First-principles data

[r²SCAN] GaAs [F-43m], Zn on Ga's site at the Ga core of the 30° Shockley partial, Burgers vector 1/6⟨112⟩, line along ⟨110⟩, glide plane (111), core structure: glide set, with its core atoms paired along the line, one defect per 16.0 Å of line: distance from Zn to its nearest atom (in the bulk, charge -1) = 2.43 Å, Löwdin charge of Zn (in the bulk, charge -1) = 1.26 e